At the r2SCAN+rVV10 level, the (11-1) surface plane of SnKS3 (#2) shows an E_surf of 0.35 J/m^2.

At the DFT-r2SCAN level, the (331) surface plane of Zn16Cu7Zr6 (#225) shows an E_surf of 1.74 J/m^2.

According to r2SCAN+rVV10, the (11-20) surface of Cd3Te2S (P3m1) has an E_surf of 0.35 J/m^2.

At the DFT-r2SCAN level, the (11-24) surface of Ni2In-type Rb2S (P63/mmc) (remark: perhaps lowered by a distortion) shows an E_surf of 0.25 J/m^2.